Simulation summary

Task: estimate the PBE0-D3(BJ)//ωB97X-D3(BJ) result for the gas-phase ion-pair formation e⁻ + W(CO)4(NCMe) → W(CO)3(NCMe)⁻ + CO⁺ + e⁻ (NCMe: acetonitrile) (remark: not checked against measurements).
Answer: thermochemical onset at 0 K 14.26 eV

Task: estimate the PBE0-D3(BJ)//ωB97X-D3(BJ) result for dissociative electron capture by gaseous GaCl(NH3) to form atomic chlorine and Ga(NH3)⁻ (a loose cluster of fragments) (remark: not checked against measurements).
Answer: thermochemical onset at 0 K 4.59 eV

Q: What does CCSD(T)//ωB97X-D3(BJ) give for the gas-phase EI fragmentation Ca(O2CH) + e⁻ → [O2CH]⁺ (rearrangement ion) + Ca + 2e⁻ (remark: not checked against measurements)?
A: The thermochemical onset at 0 K is 12.27 eV.

Q: What does CCSD(T)//ωB97X-D3(BJ) give for the gas-phase ion-pair formation e⁻ + GeHMe → GeMe⁺ + H⁻ + e⁻ (remark: not checked against measurements)?
A: The thermochemical onset at 0 K is 9.20 eV.

Task: estimate the CCSD(T)//ωB97X-D3(BJ) result for the gas-phase dissociative electron attachment e⁻ + Se(NMe2)(OH) → Se(NMe2) + OH⁻ (remark: not checked against measurements).
Answer: thermochemical onset at 0 K 0.86 eV

Task: estimate the PBE0-D3(BJ)//ωB97X-D3(BJ) result for the gas-phase dissociative ionization e⁻ + MeNHNH2 → NH2NHCH2⁺ + H + 2 e⁻ (parent molecule: methylhydrazine).
Answer: thermochemical onset at 0 K 9.75 eV

Task: estimate the B2GP-PLYP-D3(BJ)//ωB97X-D3(BJ) result for the gas-phase dissociative electron attachment e⁻ + Si(iBu)F3 → SiF3⁻ + iBu (remark: not checked against measurements).
Answer: thermochemical onset at 0 K 1.84 eV

Task: estimate the PBE0-D3(BJ)//ωB97X-D3(BJ) result for the gas-phase dissociative ionization e⁻ + ZnEt2(NMe3) → ZnEt(NMe3)⁺ + C2H5 + 2 e⁻ (remark: not checked against measurements).
Answer: thermochemical onset at 0 K 7.40 eV

Task: estimate the CCSD(T)//ωB97X-D3(BJ) result for the gas-phase dissociative ionization e⁻ + CrOCl2 → CrOCl⁺ + Cl + 2 e⁻ (remark: not checked against measurements; some of this molecule's thresholds have a large triples correction; a ground state's spin is unsure; spin-contaminated).
Answer: thermochemical onset at 0 K 12.90 eV

Q: What does PBE0-D3(BJ)//ωB97X-D3(BJ) give for the gas-phase electron-impact dissociative ionization e + MoSF4 → MoF4⁺ + S + 2e (remark: not checked against measurements)?
A: The thermochemical onset at 0 K is 13.12 eV.

Task: estimate the ωB97M-V//ωB97X-D3(BJ) result for the gas-phase dissociative electron attachment e⁻ + NHtBu → tBu + NH⁻ (parent molecule: tert-butylaminyl radical) (remark: not checked against measurements).
Answer: thermochemical onset at 0 K 2.99 eV

Q: What does CCSD(T)//ωB97X-D3(BJ) give for the reaction HfCl(OH)(g) + e⁻ → HfCl(g) + OH⁺(g) + 2e⁻ (remark: not checked against measurements; the spin-orbit correction may lower a closed shell slightly too much)?
A: The thermochemical onset at 0 K is 18.74 eV.